[AM05] NbYO4 (space group P2/c, No. 13), (001) facet, film 7.9 angstroms in thickness: ionization potential (IP) = 6.92 eV
[PBEsol] Cr3Te2Se (space group P-6m2, No. 187): cell length a = 3.806 Å, c = 10.00 Å, density = 6.488 g cm⁻³, mean distance to the closest neighbouring atom = 2.724 Å, minimum atomic pair distance r_min = 2.652 Å
[PBE] Al3Pt2 (space group P-3m1, No. 164), (0001) biaxial strain, ε∥ = -0.8%: DOS near EF (about ±0.4 eV) = 0.184 states/eV per atom
[LDA] SnMg2SiN4 (space group I-4, No. 82), (100) facet, film 4.7 angstroms in thickness (remark: doubtful: it includes the strain energy of another functional's geometry): E_surf = 1.90 J m-2
[PBE] Al5Cu2Ni2Pt (space group P3m1, No. 156), neutral Al-on-Cu antisite (Al(Cu)) (next to 7 Al, 3 Cu and 1 Pt), 30-atom simulation cell: DOS near EF (about ±0.4 eV) = 0.279 states/eV per atom
[r2SCAN] SnSi3 (space group P3m1, No. 156): ΔEf = 0.15 eV/atom
[PET-OMat-S (machine-learned potential)] MoTiSi4 (space group F222, No. 22): mean atomic volume = 13.8 Å³/atom
[LAK] ZrN (space group P63/mmc), neutral N vacancy, under +0.8% of biaxial strain in the (0001) plane, 36-atom cell: DOS near EF (about ±0.4 eV) = 0.263 states/eV per atom